Computed values

- Sb4Te3 [R-3m]: rev-vdW-DF2 formation energy per atom -0.08 eV atom⁻¹
- AgCrF4 [P2_1/c]: DFT-r2SCAN formation energy per atom -2.48 eV atom⁻¹
- ilmenite-type LiNbO3 [R-3]: HSE06+D3 formation energy per atom -2.63 eV atom⁻¹ [measured: LiNbO3 (hexagonal, R3c): formation enthalpy -1365.2 kJ/mol (298 K)]
- AgHg2InTe4 [I-42m]: DFT-r2SCAN formation energy per atom -0.29 eV atom⁻¹
- KLi2P [Pmmn]: DFT-HSE06 formation energy per atom -0.62 eV atom⁻¹
- LiBC [P6_3/mmc]: optB86b-vdW formation energy per atom -0.43 eV atom⁻¹
- HgTeO4 [C2/c]: DFT-r2SCAN formation energy per atom -0.80 eV atom⁻¹
- In2CS [I-42d]: DFT-r2SCAN formation energy per atom 0.01 eV atom⁻¹
- TiRuSi [Pnma]: r²SCAN+rVV10 formation energy per atom -0.87 eV atom⁻¹
- Mn3GeN [I4/mcm]: DFT-r2SCAN formation energy per atom -0.39 eV atom⁻¹
- Pb2(BO3)Br [P321]: DFT-HSE06 formation energy per atom -1.68 eV atom⁻¹
- Ta2MnFe3 [P63/mmc]: DFT-r2SCAN formation energy per atom -0.08 eV atom⁻¹
- Ge4Se3S [P-1]: r²SCAN+D4 formation energy per atom -0.23 eV atom⁻¹
- Mg2Pt2Ga [C2/c]: DFT-r2SCAN formation energy per atom -0.81 eV atom⁻¹
- LaCd2Al3 [P6/mmm]: DFT-r2SCAN formation energy per atom -0.21 eV atom⁻¹
- Mg3Se2S [P-3m1]: DFT-r2SCAN formation energy per atom -1.52 eV atom⁻¹